Calculated properties

Task: estimate the r2SCAN+rVV10 result for a gain peak (mostly the antisymmetric C-H stretch of CH3 bonded to Si; the higher in wavenumber of 2 such) in the infrared difference spectrum (after less before, reacting groups only, field normal to the surface, 20 cm-1 line width) of the step N-H* + SiMe3(NMe2) → N-SiMe3* + HNMe2 on AlN(10-10), with one NH2 on each top Al and one H on each top N (0.9 nm² cell) (remark: not checked against measurements; the product may have lower forms).
Answer: infrared intensity gained (per cell, as that of one line of the same height) 7.1 km/mol

Task: estimate the rev-vdW-DF2 result for the band of the wag of SiH2 bonded to I and O (mixed with the bend of OH bonded to Si; one mode per cell) at the reacting site before the step O-SiH2I* + H2O → O-SiH2(OH)* + HI (earlier: SiH2I2 binds at O-H and loses I as HI) on OH-terminated α-cristobalite SiO2(101) with 4.9 single Si-OH groups per nm² (1.6 nm² cell) (remark: such values missed their lab check in r2SCAN+rVV10).
Answer: harmonic wavenumber 836 cm-1

Task: estimate the scalar-relativistic MP2 result for the isolated neutral Sr–Re diatomic system (lowest electronic state found, relative to the separate atoms) (remark: not checked against measurements; lacks spin-orbit coupling, which matters here; far from CCSD(T), as second order isn't enough).
Answer: interaction energy (1.6 Å apart) 13.86 eV

Q: What does vdW-DF2 give for CF adsorbed on bare NiAl(110) (coverage 1.08 per nm², intact) (remark: the same calculation in r2SCAN+rVV10 missed its lab check; at best metastable, as a reacted form is lower in r2SCAN+rVV10)?
A: The adsorption energy (negative if bound) is -3.37 eV.

Task: estimate the HSE result for a vacancy of Al in alpha-Al2O3 [R-3c] (net spin 3 μB at charge +2 and 2 μB at charge +1) (remark: the same atoms are lower as another defect; the carrier changes its orbital on the way; such barriers missed their lab check, and real ones can be far lower).
Answer: classical capture barrier from the configuration-coordinate curves (hole capture at charge +1) 0.06 eV and Marcus capture barrier (hole capture at charge +1) 0.05 eV

Task: estimate the RPBE on r2SCAN geometries result for S on Ru's site at the top of the slip by 1/3[-12-10] on (10-10) in Ru [P63/mmc] (remark: not checked against measurements; a lower structure may be missing).
Answer: segregation energy (on the site nearest the fault plane, negative if bound) -0.834 eV and segregation energy (on the lowest site near the fault, negative if bound) -0.867 eV

Task: estimate the TASK result for near-interface Ge_In plus H in an a-HfO2/a-In3GaZn2O8 stack (3.3 Å into the amorphous In3GaZn2O8 from interface 1) (remark: one site in one model; a metastable level in HSE06; the glass itself may hold the carrier; the same calculation in HSE06 missed its lab check).
Answer: transition level above valence band of amorphous In3GaZn2O8 (+1/0) 0.80 eV

Q: What does r2SCAN+rVV10 give for a surface Zr atom (bonded to 6 O, and to S of the adsorbate; 1.3 Å below the adsorbate-free surface's top heavy atom) beside reacted H2S (split into SH (on Zr) and H (on O)) on bare monoclinic ZrO2(-111) (coverage 0.75 per nm²) (remark: other products may be lower)?
A: The shortest bond length Zr-O is 2.07 Å, the longest bond length Zr-O is 2.28 Å and the bond length Zr-S (to the adsorbate) is 2.61 Å.

Task: estimate the RPBE at r2SCAN's lattice result for Si on N's site in β-Si3N4 [P63/m] (charge +2, C1 but nearly C3 symmetry).
Answer: bond length Si-N (at the defect) 1.905 Å

Task: estimate the r2SCAN + SOC + a Boltzmann size-effect model result for AlB2-type NbB2 [P6/mmm] (averaged over orientations, single crystal with fully diffuse surfaces) (remark: not checked against measurements; its bulk resistivity comes from a calculation that missed its lab check).
Answer: square-wire resistivity at 295 K (5 nm wide) 21.8 μΩ cm, square-wire resistivity at 295 K (10 nm wide) 15.7 μΩ cm, square-wire resistivity at 295 K (20 nm wide) 12.6 μΩ cm and square-wire resistivity at 295 K (50 nm wide) 10.9 μΩ cm

Task: estimate the HSE06 (relaxed in HSE06) result for N on O's site in amorphous InGaZnO4 (cooled at 270 K/ps) (at an O site originally bonded to Ga at 1.89 Å, Zn at 2.04 Å, Zn at 2.04 Å, Zn at 2.10 Å) (remark: a learned potential made the glass; not checked against measurements, and a related check on crystals missed; one site in one model; may include the glass's own relaxation).
Answer: effective correlation energy U -0.44 eV

Q: What does optB88-vdW//r2SCAN+rVV10 give for the reaction [C6H5N]H* + Hf(NEtMe)4 → [C6H5N]Hf(NEtMe)3* + HNEtMe (Hf(NEtMe)4 = tetrakis(ethylmethylamido)hafnium) at a full inhibitor layer of aniline (bound by aniline + OH* → C6H6N* + H2O; 4.2 per nm²), less one molecule per cell, on amorphous HfO2 with 6.7 OH per nm² (1.19 nm² cell) (remark: not checked against measurements; crowded by its periodic images; one patch of a glass that a learned potential made)?
A: The activation barrier (from the adsorbed state) is 1.01 eV.

Q: What does PBEsol on rescaled r2SCAN geometries give for an extra O atom in amorphous TiN (mean over cells, without zero-point energy) (remark: not checked against measurements; a most stable site has a host atom moved to another place, and a lower one may have been missed; leaves out a cell with no converged saddle; for H in metallic glasses such barriers are mostly above the measured ones; a learned potential made the glass)?
A: The activation energy of diffusion is 3.39 eV.

Task: estimate the ωB97M-V//ωB97X-D3(BJ) result for the gas-phase dissociative ionization e⁻ + OsOF3 → OsOF2⁺ + F + 2 e⁻ (remark: not checked against measurements).
Answer: thermochemical threshold energy at 0 K 13.41 eV

Q: What does HISS give for an O vacancy near the interface of orthorhombic Hf0.5Zr0.5O2(100) on amorphous SiO2 (1.8 Å into the orthorhombic Hf0.5Zr0.5O2 from interface 2, at a site bonded to 1 Hf + 2 Zr) (remark: one site in one model; the same calculation in HSE06 missed its lab check)?
A: The effective correlation energy U (charge 0) is 1.12 eV and the effective correlation energy U (charge -1) is -0.07 eV.

Task: estimate the PBEsol on r2SCAN geometries result for interstitial Ru in amorphous TaN (relaxed from the largest voids, mean over sites) (remark: not checked against measurements; a learned potential made the glass).
Answer: solution energy (against bulk Ru) 0.53 eV

Q: What does scalar-relativistic ωB97M-V give for the isolated neutral Ne–Sb diatomic system (lowest electronic state found, relative to the separate atoms) (remark: not checked against measurements)?
A: The interaction energy (1.1 Å apart) is 56.48 eV, the interaction energy (1.2 Å apart) is 35.79 eV, the interaction energy (1.3 Å apart) is 23.07 eV, the interaction energy (1.4 Å apart) is 15.20 eV, the interaction energy (1.5 Å apart) is 10.27 eV and the interaction energy (1.6 Å apart) is 7.145 eV.

Task: estimate the GGA-PBEsol result for a rutile cell of 8 TiO2 formula units in which 2 In and 1 Mo occupy Ti sites (lowest arrangement found, stress-free, space group Imm2, the ideal rutile cell's axes a ≤ b, single domain at 0 K and fixed strain) (remark: the same calculation in r2SCAN+rVV10 missed its lab check; the cell is polar, so this may be a frozen ferroelectric's response; undoped rutile TiO2 comes out much too soft).
Answer: mean static permittivity 71.1, static permittivity along a 78.8, static permittivity along b 78.8 and static permittivity along c 55.7

Task: estimate the HSE06 + transition-state theory with a kT/h prefactor result for an unsaturated As bond with As, Ga and In back-bonds, one each, near the interface of Al2O3 on As-terminated In0.5Ga0.5As(001) (1.3 Å into the In0.5Ga0.5As from interface 1, the upper As-terminated (001) face of In0.5Ga0.5As against Al2O3, total charge +1, reaction: As-H + H in a bond of the channel → bare As + H2) (remark: one path at one site in one model; the bonds that change differ from those named; the reactants have a lower arrangement; not checked against measurements).
Answer: log10 of the zero-point-corrected forward rate per second (at 125 °C) -8.5 and log10 of the zero-point-corrected forward rate per second (at 400 °C) 0.5

Q: What does r2SCAN+rVV10 on rev-vdW-DF2 geometries give for single K atom on freestanding pristine monolayer 1H-TaS2 (remark: not checked against measurements; noisy, as this method makes the sheet falsely magnetic)?
A: The barrier to pass through the sheet from where it lands is 8.51 eV.

Task: estimate the HSE result for F on O's site in HfZrO4 [Pc] (polar orthorhombic phase, Hf and Zr in alternate (001) planes, charge 0, spin 1/2, on the O site with 1 Hf and 2 Zr at a mean 2.11 Å, about C1 symmetry, nucleus: O with 2 Hf at 2.13 to 2.18 Å and 2 Zr at 2.14 to 2.18 Å, 2.18 Å from the atom with the most spin).
Answer: principal ¹⁷O hyperfine value (smallest in size) 4.10 MHz, principal ¹⁷O hyperfine value (middle in size) 5.52 MHz, principal ¹⁷O hyperfine value (largest in size) -14.7 MHz and core-polarization part of the isotropic ¹⁷O hyperfine coupling 3.63 MHz

Task: estimate the ωB97M-V//ωB97X-D3(BJ) result for an intermediate in the gas-phase ligand-exchange reaction MoO2Br2 + AlI3 → MoO2BrI + AlBrI2 (singlet, with both the old and the new bonds) (remark: not checked against measurements).
Answer: enthalpy at 298 K relative to the separated reactants -42.7 kJ/mol

Q: What does r2SCAN molecular dynamics give for the Si recoil in Si [Fd-3m, no. 227] (bonded to 4 Si, 144-atom cell at 0 K, kicked along [-1 -0.32 -0.49], 54° from pointing at a bonded neighbour, on a line that passes 0.6 Å from the Si atom 4.5 Å ahead, one trajectory after a recoil of 15.7 eV)?
A: The distance of the struck atom from its site (at 3.26 fs) is 0.34 Å, the distance of the struck atom from its site (at 5.49 fs) is 0.56 Å, the distance of the struck atom from its site (at 7.8 fs) is 0.78 Å, the distance of the struck atom from its site (at 11.46 fs) is 1.12 Å, the distance of the struck atom from its site (at 16.64 fs) is 1.56 Å and the distance of the struck atom from its site (at 25.01 fs) is 2.22 Å.

Task: estimate the optB88-vdW//rev-vdW-DF2 result for SiCl2 adsorbed on Si-terminated CoSi2(111) precovered with 10.8 O per nm² (1.12 nm² cell) (remark: the same calculation in rev-vdW-DF2 missed its lab check on clean surfaces; the surface itself rearranges; the layer rearranges into a lower form than its reference; an adsorbed state may be short-lived; the layer has a lower arrangement that the search missed; may include a further rebuilding of the surface).
Answer: adsorption energy (negative if bound) -1.33 eV and change in adsorption energy from the clean surface (positive if weaker) 0.86 eV